crystal & symmetry & functional & absorption cross section per unit volume of a small sphere in water from 400 to 700 nm [μm²/μm³] & absorption cross section per unit volume of a small sphere in water from 700 to 1350 nm [μm²/μm³] \\
\hline
Br6 Mn1 Na1 Rb2 & #225 & r2SCAN+U+rVV10 & 3.2 & 8.5 \\
Co1 P8 W1 & #163 & DFT (r2SCAN) & 7.5 & 2.6 \\
Ag2 Rh3 Sr8 & #65 & DFT (r2SCAN) & 39 & 6.4 \\
Al2 Au4 Mg1 Y1 & #166 & DFT (r2SCAN) & 20 & 2.5 \\